Calculations on cubic copper (Fm-3m, #225) with AM05 yield a density of states within about 0.2 eV of the Fermi level of 0.309 states/eV per atom and a mean Fermi velocity of 10.71 10⁵ m/s.
Calculations on rhombohedral Au2In3Sn (R3m, #160) (uniaxial strain ε = +1.5% along [1-100]) with PBEsol yield a volume of 23.8 Å³/atom.
Calculations on ScAlN2 (P4/mmm) with r2SCAN yield a shear modulus (Hill average) of 183.8 GPa, a Young's modulus (Hill average) of 436.2 GPa, an elastic constant C11 of 502.3 GPa, an elastic constant C12 of 56.71 GPa and an elastic constant C13 of 139.7 GPa.
With r2SCAN, we obtain for trigonal germanium(IV) nitride (P31c, #159) a mean electron mass of 0.26 m_e.
Calculations on orthorhombic PbTiSe3 (Amm2, #38) with MACE-MPA-0 (machine-learned potential) (remark: without LO-TO splitting) yield a top optical phonon of 236 cm-1.
With PBEsol, we obtain for a 2D sheet of Hf2ZrTi2S10 (uniaxially strained in-plane by +1%, normal to a shortest lattice vector, remaining dimensions unchanged) an ionization energy of 6.10 eV.
Calculations on Sc3InGa2N6 (P3m1) with PBEsol yield a volume of 10.8 Å³/atom.
Calculations on monoclinic GeSi2O6 (C2, #5) (uniaxial strain ε = -1.2% along [100]) with PBE+D3(BJ) yield a mean electron mass of 0.68 m_e.
Calculations on NaCl-type rubidium bromide (biaxially strained by -1% in the (001) plane) with r2SCAN yield a mean electron mass of 0.37 m_e.
With rev-vdW-DF2, we obtain for tetragonal SnCdS2 (P4mm, #99) (pressurized to 0.5 GPa) a lattice constant a of 5.016 Å, a lattice constant c of 3.793 Å, a density of 5.137 g/cm³, a mean distance to the nearest neighbour of 2.643 Å, a shortest distance from Cd to its first shell of neighbours of 2.586 Å and a longest distance from Cd to its first shell of neighbours of 2.586 Å.
Calculations on monoclinic hafnium titanate (C2/m, #12) (biaxially strained by -0.8% in the (001) plane) with PET-OMAD-S (machine-learned potential) yield a volume of 12.4 Å³/atom.
With PET-OMat-S (machine-learned potential), we obtain for monoclinic AuIn4 (C2/m, #12) (uniaxial strain ε = -1.6% along [010]) a volume of 26.2 Å³/atom.
With MEAM (force field), we obtain for 2H-silicon carbide (hexagonal wurtzite as starting point) a bulk modulus of 229 GPa. Experiment gives SiC (phase not stated) a bulk modulus of 217 GPa (ceramic, hot-pressed).
With LDA, we obtain for hexagonal Ga2TeSe (P-6m2, #187) (pressurized to 2 GPa) a volume of 24.8 Å³/atom.
Calculations on ZrSeTe (P3m1) with PBE+D3(BJ) (remark: doubtful) yield a density of states within about 0.2 eV of the Fermi level of 0.266 states/eV per atom.
With PET-OMAD-S (machine-learned potential), we obtain for trigonal Ga3PAs2 (P3m1, #156) an energy of formation of -0.33 eV/atom.
With r2SCAN, we obtain for WV2 (Fd-3m) (on the lattice of TaV2) a Poisson's ratio (Hill average) of 0.304, a longitudinal speed of sound in a polycrystal of 5.417 km/s, a transverse speed of sound in a polycrystal of 2.876 km/s and an elastic Debye temperature of 388.8 K.
Calculations on Si2N2O (Cmc21) (-0.5% uniaxial strain along [001]) with PET-OMAD-S+D3(BJ) (machine-learned potential) yield an energy relative to the unstrained cell of 0.246 meV/atom and a uniaxial stress, positive in tension of -1.354 GPa.
Calculations on orthorhombic TaNbAsP (Imm2, #44) with LAK (remark: doubtful) yield a mean Fermi velocity of 3.446 10⁵ m/s.
Calculations on orthorhombic NbW2MoSe8 (Imm2, #44) (biaxially strained by +2.25% in the (010) plane) with PBE+D3(BJ) yield an energy relative to the unstrained cell of 12.79 meV/atom and a mean in-plane stress, positive in tension of 4.502 GPa.
With r2SCAN, we obtain for tetragonal CaCo2As2 (I4/mmm, #139) an energy of formation of -0.63 eV/atom.
Calculations on rhombohedral MgSO (R3, #146) with r2SCAN (remark: doubtful: it includes the strain energy of another functional's geometry) yield an energy of formation of -1.61 eV/atom.
Calculations on tetragonal Rb2ScAgCl6 (P4/mmm, #123) with PET-OMat-S (machine-learned potential) yield an energy of formation of -1.91 eV/atom.
With PBE, we obtain for monoclinic TiWIn6 (C2/m, #12) a volume of 21.0 Å³/atom.